Simulation summary

| Compound | Method | Remark | Result |
|---|---|---|---|
| Bi(0001)/TiSi(001) interface | r2SCAN+rVV10 | - | work of separation (WoS) 0.98 J/m^2; Wad (capped at 2γ_metal) 0.62 J/m^2; Young contact angle θY 0 deg; interlayer distance at the interface 2.15 Å |
| β-PbF2(111) with a TiSi2(001) (Fddd) overlayer | r2SCAN+rVV10 | this method failed a lab check: work of separation | work of interfacial separation 1.16 J/m^2 |